Computed values

| Formula | Symmetry | Functional | Result |
|---|---|---|---|
| tetragonal InMn4Hf5 | No. 123 | r²SCAN | states at Fermi level with spin-orbit coupling 0.65 per eV per atom |
| tetragonal AlZnIr2 | No. 123 | r²SCAN | states at Fermi level with spin-orbit coupling 0.25 per eV per atom; cohesive energy with spin-orbit coupling 5.09 eV/atom |